When rhombohedral CoPtO2 in R-3m, rhombohedral is calculated with PBEsol, the formation energy is -0.93 eV per atom.
We ran PBE on InGa2Al3P6 in Cm and found that its electron effective mass is 0.16 mₑ.
We ran PBEsol on a neutral Ir antisite on the Rh site in tetragonal Al5Rh4Ir in P4/m, tetragonal (30-atom supercell, referenced to the pure elements) and found that its formation enthalpy is 0.29 eV.
When the (001) surface of monoclinic Ni4Co in C2/m, monoclinic (film 15.7 angstroms in thickness) is calculated with PBEsol, the surface energy γ is 2.74 J/m^2.
When a neutral native N interstitial in trigonal W2NbC2N in P3m1, trigonal (24-atom supercell) is calculated with LDA, the maximum host-atom displacement Δr_max is 0.494 Å.
When a neutral Mo vacancy (next to 3 S and 3 Te) in W2Mo2S7Te in P3m1 (36-atom cell) is calculated with r²SCAN+D3(BJ) (remark: doubtful), the total spin magnetic moment of the cell is 0.320 Bohr magnetons and the maximum spin magnetic moment on a single atom is 0.100 Bohr magnetons.
When the (11-20) surface of hexagonal WSiC2 in P6_3mc, hexagonal (film 6.2 angstroms in thickness) is calculated with PBEsol (remark: doubtful: it includes the strain energy of another functional's geometry), the surface energy γ is 2.27 J/m^2.
We ran PBEsol on Te incorporated on the S sublattice (next to 6 Cd) in monoclinic Cd3MgS4 in P2_1/m, monoclinic (substituted fraction x = 1/16) and found that its a-axis length is 6.618 Å, its unit-cell edge length b is 3.814 Å, its lattice constant c is 12.67 Å, its average bond length at the dopant site (6 nearest neighbors) is 2.850 Å and its relative change in mean atomic volume is 2.526 %.